formula  space group  case  method  remark  result
ordered Hf<sub>0.5</sub>Zr<sub>0.5</sub>O<sub>2</sub>  Pc  Fe dopant on a Hf site, polar orthorhombic phase, Hf and Zr in alternate (001) planes, charge -1, spin 5/2, about C1 symmetry, nucleus: O with 1 Fe at 2.01 Å and 2 Zr at 2.02 to 2.15 Å, 2.01 Å from the atom with the most spin  HSE06  -  isotropic part of the ¹⁷O hyperfine tensor -12.2 MHz; oxygen-17 anisotropic hyperfine constant b, defined by A∥ = a + 2b -3.21 MHz; ¹⁷O quadrupole coupling constant -2.15 MHz; η<sub>Q</sub> 0.79; ∫(ρ↑ − ρ↓) dV over the atom's Voronoi cell 0.126 electrons; s contribution to the site's PAW-sphere spin magnetisation 0.008 electrons
non-crystalline InGaZnO<sub>4</sub> formed by cooling at 3 kelvin per picosecond  -  O atom (bonded to 2 In and 2 Zn at 1.97 to 2.19 Å), sample 7, generated by quenching, no defect introduced  LAK on r²SCAN geometries  such values missed their lab check; a learned potential made the glass  electric quadrupole coupling constant C_Q of the O-17 nucleus 2.72 MHz
B + Cs system (two neutral atoms in free space)  -  lowest-lying state found, measured from the free-atom dissociation limit  scalar-relativistic r²SCAN  not checked against measurements  pair interaction energy at an interatomic distance of 1.2 Å 30.17 eV; pair interaction energy at an interatomic distance of 1.3 Å 20.01 eV; pair interaction energy at an interatomic distance of 1.4 Å 13.26 eV; pair interaction energy at an interatomic distance of 1.5 Å 8.755 eV; pair interaction energy at an interatomic distance of 1.6 Å 5.717 eV; pair interaction energy at an interatomic distance of 1.8 Å 2.155 eV
gaseous NbO(OH)2⁻  -  anion of: dihydroxooxoniobium  ωB97M-V//ωB97X-D3(BJ)  -  lowest-energy spin multiplicity 1
gas-phase electron-impact dissociative ionization e + RuO<sub>2</sub>I<sub>2</sub> → RuO<sub>2</sub>I⁺ + I + 2e  -  -  ωB97M-V//ωB97X-D3(BJ)  not checked against measurements; includes a large, rough spin-orbit shift; a ground state's spin is unsure  thermodynamic threshold (T = 0 K) 11.25 eV
4H-SiC  -  pair made of an interstitial H atom and an interstitial H atom, 4H polytype, charge -1, spin 1/2, about C1 symmetry, nucleus: H with 3 Si at 1.90 to 1.97 Å and 3 C at 2.00 to 2.12 Å, part of the defect and with the most spin  HSE06  this charge is never the stable one  ¹H HFC A<sub>xx</sub> (principal value of smallest magnitude) 1003 MHz; intermediate-magnitude principal value of the ¹H hyperfine tensor 1004 MHz; ¹H A-tensor principal component of greatest magnitude 1006 MHz
single-layer h-BN (no substrate) with C_B next to V_N  -  -  HSE06  the conduction band edge is a weakly bound state; an unsure charge correction; such values missed their lab check  (1-/2-) defect level below the bottom of the conduction band -0.51 eV
corundum (Al<sub>2</sub>O<sub>3</sub>)  -  Al vacancy, charge +2, spin 3/2, about C1 symmetry, nucleus: Al with 6 O at 1.82 to 2.00 Å, 3.49 Å from the atom with the most spin  DD-PBE0 on HSE06 geometries  a lower, rearranged state exists; the state is in doubt  ∫(ρ↑ − ρ↓) dV over the atom's Voronoi cell -0.009 electrons
1L-MoS<sub>2</sub> after S → O exchange of 0.7 S per nm²  -  reaction S(surface) + 1/2 O2(g) → O(surface) + 1/2 S2(g), 1.40 nm² supercell  RPBE//r²SCAN+rVV10  not checked against measurements  integral reaction energy at this coverage, averaged from zero coverage -0.69 eV
Cl on O's site in amorphous In-Ga-Zn oxide (In:Ga:Zn = 4:1:1)  -  at an O site originally bonded to Zn at 2.02 Å, In at 2.16 Å, In at 2.16 Å, In at 2.39 Å  r2SCAN  a learned potential made the glass; not checked against measurements; one site in one model; in a larger cell the conduction band may take its electrons  (1+/1-) defect level below the bottom of the conduction band -1.06 eV
gaseous WO2(NMe2)2⁺  -  doublet, cation of: bis(dimethylamido)dioxotungsten  ωB97X-D3(BJ)  -  zero-point energy correction 4.628 eV
the gas-phase ion-pair formation e⁻ + AuCl → Au⁺ + Cl⁻ + e⁻  -  -  PBE0-D3(BJ)//ωB97X-D3(BJ)  not checked against measurements  thermodynamic threshold (T = 0 K) 8.67 eV
Al<sub>3</sub>Sc  Pm-3m  vacancy-assisted Fe migration, Al-site substitutional–vacancy pair, vacancy also on the Al site  r2SCAN  -  iron Bader net charge in the minimum-energy state -0.73 e; magnetic moment of the iron atom in the minimum-energy configuration 2.49 μ_B; ground-state relaxation volume -3.7 Å3; shortest Fe-Al distance in the lowest-energy state 2.77 Å; shortest Fe-Sc distance in the lowest-energy state 2.87 Å
gas-phase reaction InCl2(OMe) → InHCl2 + HCHO  -  -  PBE0-D3(BJ)  not checked against measurements  reaction enthalpy change, ΔH<sub>rxn</sub> (298 K) 98.5 kJ/mol; reaction entropy ΔS<sub>r</sub> (298 K, 1 bar) 142 J/(mol K)
β-Si<sub>3</sub>N<sub>4</sub>  P6<sub>3</sub>/m  Ge dopant on a N site, at the N site with 3 Si neighbors (average distance 1.74 Å), spin moment 1 μB in the 0 charge state and 0 μB in the -1 charge state, with the 0 charge state in a metastable structure  HISS  one charge is never the lowest (negative U); it has rearranged away from the named sites; such values missed their lab check  classical (Franck-Condon) emission energy for radiative electron capture at charge 0 2.13 eV; vertical defect-to-conduction-band transition energy, initial charge -1 4.68 eV; vertical photoluminescence energy for hole capture at charge -1 1.95 eV; E<sub>abs</sub> for hole photoemission to the valence band from q = 0 (vertical) 4.50 eV
elementary step Mo(OH)F<sub>4</sub>* + H* → MoF<sub>4</sub>* + H<sub>2</sub>O* on Mo(110)  -  -  harmonic transition-state theory on optB88-vdW//rev-vdW-DF2  the same calculation in rev-vdW-DF2 missed its lab check on barriers; a lower path, on which other bonds change too, may exist  200 °C forward rate constant per site at unit coverages, log10(k/s⁻¹) -5.4; 300 °C forward rate constant per site at unit coverages, log10(k/s⁻¹) -2.1; 400 °C forward rate constant per site at unit coverages, log10(k/s⁻¹) 0.3
a free-standing (100) film of 6 cation layers cut from monoclinic (P21/c) HfO2  -  with 3 H2O taken up on each face per 27 Å² cell  r²SCAN+rVV10  not checked against measurements; some molecules are loosely bound and turn easily; sensitive to the arrangement of H  mean cation Bader charge Q<sub>B</sub> in cation layer 1 from the higher-vacuum-level side 2.66 e; mean cation Bader charge Q<sub>B</sub> in cation layer 2 from the higher-vacuum-level side 2.66 e; mean cation Bader charge Q<sub>B</sub> in cation layer 3 from the higher-vacuum-level side 2.65 e; mean cation Bader charge Q<sub>B</sub> in cation layer 4 from the higher-vacuum-level side 2.65 e; mean cation Bader charge Q<sub>B</sub> in cation layer 5 from the higher-vacuum-level side 2.66 e; mean cation Bader charge Q<sub>B</sub> in cation layer 6 from the higher-vacuum-level side 2.66 e
copper cluster containing 3 atoms, supported on platinum(111)  -  most stable structure located, not reacted with the substrate  RPBE  the same calculation in r2SCAN+rVV10 missed its lab check  E<sub>b</sub>/n relative to isolated adatoms (positive = attractive) 0.10 eV; adatom detachment energy (one atom, final state an isolated adatom) 0.26 eV; E/atom above the bulk metal 0.15 eV; per-atom atomization energy of the supported cluster, to free atoms and the bare surface 2.89 eV
reaction 3 MoBr4(g) + 7 SiHCl3(g) + H2(g) → Mo3Si(s) + 6 SiBr2Cl2(g) + 9 HCl(g)  -  -  optB88-vdW//rev-vdW-DF2  this method missed its lab check, putting depositions too far uphill  reaction energy without zero-point or thermal corrections 0.81 eV; free energy of reaction, ΔG<sub>r</sub>, at 200 °C and a partial pressure of 1 bar for each gas -1.32 eV; free energy of reaction, ΔG<sub>r</sub>, at 300 °C and a partial pressure of 1 bar for each gas -1.75 eV; free energy of reaction, ΔG<sub>r</sub>, at 400 °C and a partial pressure of 1 bar for each gas -2.17 eV
AlMe3 adsorbed on fluorinated wurtzite ZnO(0001), with 5.6 bridging F per nm²  -  molecularly adsorbed at 0.92 per nm²  RPBE-D3//r²SCAN+rVV10  not checked against measurements; the slab has an unscreened polarization field; at best metastable, as a reacted form is lower in r2SCAN+rVV10; a bond of the surface opens  adsorption energy referenced to ½ (AlMe3)2 -1.39 eV
gaseous nBuSH  -  name: 1-butanethiol  B2GP-PLYP-D3(BJ)//ωB97X-D3(BJ)  not checked against measurements; the ion is at best metastable  adiabatic EA with the anion optimized to a complex of weakly interacting fragments -0.60 eV; anion vertical detachment energy (anion consists of loosely bound fragments) 2.41 eV
HCl adsorbed on fluorinated MgO(111), with 13.1 bridging F per nm²  -  molecularly adsorbed at 1.09 per nm²  HSE06-D3//r²SCAN+rVV10  not checked against measurements  adsorption energy E<sub>ads</sub> (negative = exothermic) -0.19 eV
second transition state in the aqueous oxidation of the Si-Ge bond of SiH2(OH)-GeH3 (a cluster model of SiGe) by HO2⁻  -  3 further explicit waters, etchant at 1 mol/L, multistep oxidation; at this point: Ge-O forms, Si-Ge breaks, O-O breaks and H transfer  ωB97M-V/SMD//B3LYP-D4  -  Wiberg bond index of the Si–Ge bond to the leaving group 0.61; intrinsic atomic orbital (IAO) charge on the Si center 1.10 e; IAO partial charge of the leaving germanium atom 0.06 e
an adlayer of C2H5 on Al-terminated RuAl(100)  -  1.07 nm² cell  rev-vdW-DF2  a forced packing, past saturation  eΦ at an adsorbate coverage of 10.2 per nm² 4.85 eV; average Bader charge per adsorbate at a coverage of 10.2 nm⁻² -0.69 e; eΦ at an adsorbate coverage of 11.2 per nm² 4.43 eV; average Bader charge per adsorbate at a coverage of 11.2 nm⁻² -0.72 e